DFT results

Formula, Space group, System, Theory, Calculated electronic band gap [eV]
tetragonal Au2Bi2ZrO4Se2, #139, -, r²SCAN+rVV10, 0.6
tetragonal ZrTiPd2Si2, #115, P-4m2 atomic arrangement with 100% mixed pairs, N12-SX, 1.1
tetragonal Ti2MnIr2PdAl2, #115, "(001) biaxial strain, ε = +2.4%", WC, 0.0
hexagonal VPd3, #194, "(0001) biaxial strain, ε = -0.75%", rVV10, 0.0
rhombohedral Ag3Mn3VS8, #166, "(0001) biaxial strain, ε = +1.5%", r2SCAN, 0.0
trigonal ZrNb2Si2C5, #156, P3m1 atomic arrangement with 20% mixed pairs, HSE06, 0.0
monoclinic HfZr3Ni2Ge2Si2, #8, -, BEEF-vdW, 0.0
monoclinic In2Ga2BAs5, #8, under uniaxial strain of +2% in the [100] direction, HSE06, 0.8